Computed values

We ran r2SCAN+U on Ba2PrMoO6 [C2/m, #12] and found that its maximum spin polarization of the current over all directions is 0.0 %, its max. AM spin splitting is 0.00 eV and its average altermagnetic spin splitting is 0.000 eV.